First-principles data

When VN$_{2}$S$_{6}$ (R3) ((0001) biaxial strain, ε = +2.25%) is calculated with r2SCAN+D3(BJ), the lowest q = 0 optical phonon frequency ν$_{opt}$ (minus sign if imaginary) is 123.6 cm⁻¹.

We ran hybrid DFT (HSE06) on BGe$_{2}$P (I$\bar{4}$2d) and found that its highest Γ-point phonon frequency of the simulation cell is 686.7 cm⁻¹.

We ran DFT (r2SCAN) on FeCo$_{4}$ (R$\bar{3}$m) and found that its net magnetization is 2.00 μB per atom. In experiments on Fe0.2Co0.8 (alloy), the saturation moment per atom is 1.95 μB.

We ran DFT (PBEsol) on InZrAg (P6$_{3}$/mmc) (with the lattice vectors of MgZrAg) and found that its ρ(300 K) is 31.8 μΩ·cm.

When NbTa2Mo (Fm-3m) is calculated with hybrid DFT (HSE06) (remark: doubtful: it includes the strain energy of another functional's geometry), the formation energy is -0.08 eV per atom.

We ran DFT (PBEsol) on CsRbP2F8 (C2) and found that its density is 3.030 g/cm³, its average nearest-neighbour interatomic distance is 1.912 Å, its lattice parameter along the a axis is 11.61 Å, its β angle of the conventional unit cell is 105.2 deg and its average P-site bond length (4 nearest neighbors) is 1.709 Å.

We ran HISS on Mo$_{2}$SSe$_{2}$Te (Pm) and found that its calculated smallest direct gap is 1.857 eV.

We ran rev-vdW-DF2 on TiNbSb (I4/mmm) and found that its DOS within ~0.2 eV of E$_{F}$ is 0.728 states/eV per atom.

When HAlO$_{2}$ (Cmc2$_{1}$) is calculated with r2SCAN+rVV10, the highest Γ-point phonon frequency of the simulation cell is 3302 cm⁻¹.

When InGa$_{2}$Te$_{2}$Se (Cm) ((001) biaxial strain, ε = -1.5%) is calculated with r2SCAN+rVV10, the volume is 30.2 Å3/atom.

When InAlBP$_{3}$ (Pmn2$_{1}$) is calculated with DFT (r2SCAN), the harmonic average of the effective mass of holes over crystal directions is 0.280 m₀, the shear modulus (VRH average) is 57.12 GPa, the Young's modulus E in the Hill approximation is 142.3 GPa, the isotropic Poisson ratio (VRH) is 0.246 and the empirically estimated Vickers hardness is 8.625 GPa.

We ran PET-OMat-S+D3(BJ) (machine-learned potential) on Li3ClI2 (Imm2) (+0.75% biaxial strain in the (001) plane) and found that its elastic strain energy is 0.119 meV atom⁻¹ and its ⟨σ$_{∥}$⟩ (tension positive) is 0.087 GPa.

When PbTe (P63/mmc) (+1.2% biaxial strain in the (11-20) plane) is calculated with GFN1-xTB (tight binding), the lowest q = 0 optical phonon frequency ν$_{opt}$ (minus sign if imaginary) is 46.15 cm⁻¹.

When W$_{3}$TiC$_{4}$ (Cmmm) is calculated with DFT (r2SCAN), the DOS within ~0.2 eV of E$_{F}$ is 0.416 states/eV per atom.

We ran SCAN+rVV10 on Bi3S3O2 (I4/mmm) (remark: doubtful: it includes the strain energy of another functional's geometry) and found that its formation energy is -0.73 eV per atom.

When SrLaO$_{4}$ (Cm) ((100) biaxial strain, ε = +2.25%) is calculated with DFT (r2SCAN) (remark: doubtful: two programs disagree under PBEsol), the shortest bond length from O to its first coordination sphere is 1.368 Å.